First-principles data

Calculations on a slab cut parallel to the (110) plane of NiAg (thickness ~8 Å, Cu replacing the outermost Ag atoms) with PBEsol yield a density of states within about 0.2 eV of the Fermi level of 1.475 states/eV per atom, a spin polarisation near the Fermi level of -72.28 % and a largest spin moment on one atom of 0.443 μB.

Calculations on the (100) surface of Li2Sn5 in P4/mbm (15.3 Å film) with LDA yield a density of states within about 0.2 eV of the Fermi level of 0.425 states/eV per atom.

With r2SCAN, we obtain for IrTe2 in C2/m a density of states within about 0.2 eV of the Fermi level of 0.175 states/eV per atom.

Calculations on a (001)-oriented W$_2$Mo surface in Fmmm (6.7 Å thick) with PBE yield a density of states within about 0.2 eV of the Fermi level of 0.894 states/eV per atom.

Calculations on ZrNiSi2 in Pmn21 with LDA yield a density of states within about 0.2 eV of the Fermi level of 0.275 states/eV per atom.

Calculations on a (10-10)-oriented CrPtTe$_4$ surface in P-3m1 (10.3 Å thick) with PBEsol yield a density of states within about 0.2 eV of the Fermi level of 0.553 states/eV per atom, a spin polarisation near the Fermi level of 21.16 % and a largest spin moment on one atom of 2.748 μB.

With PBE, we obtain for the (111) surface of Al3Ag in Pm-3m (4.7 Å film) a density of states within about 0.2 eV of the Fermi level of 0.651 states/eV per atom.

Calculations on a (11-20)-oriented K$_4$ZnCSe surface in R3m (8.3 Å thick) with PBEsol (remark: doubtful) yield a density of states within about 0.2 eV of the Fermi level of 0.265 states/eV per atom.

Calculations on V3B4 in Immm with r2SCAN yield a density of states within about 0.2 eV of the Fermi level of 0.377 states/eV per atom.

Calculations on rock-salt HfN in Fm-3m with PBE yield a density of states within about 0.2 eV of the Fermi level of 0.299 states/eV per atom and a mean Fermi velocity of 11.07 10⁵ m/s.

With LDA, we obtain for a (110)-oriented CsCl-type BeNi surface (11.0 Å thick) a density of states within about 0.2 eV of the Fermi level of 0.405 states/eV per atom.

Calculations on a (0001) film of Ag (about 7 Å thick, with Ni for the outermost Ag) with PBEsol yield a density of states within about 0.2 eV of the Fermi level of 2.357 states/eV per atom, a spin polarisation near the Fermi level of -83.72 % and a largest spin moment on one atom of 0.662 μB.